Task: estimate the PET-OMat-S (machine-learned potential) result for a free-standing 2D crystal of MoSe<sub>2</sub> (molybdenum diselenide).
Answer: average in-plane Young's modulus Y<sub>2D</sub> 91.86 N/m

Task: estimate the DFT-PBE result for a free-standing 2D crystal of WSSe.
Answer: average in-plane Young's modulus Y<sub>2D</sub> 129.6 N/m

Q: What does DFT-PBE give for a free-standing 2D crystal of SnSSe?
A: The average in-plane Young's modulus Y<sub>2D</sub> is 59.60 N/m.

Task: estimate the DFT-PBEsol result for a sheet of MgO.
Answer: average in-plane Young's modulus Y<sub>2D</sub> 118.9 N/m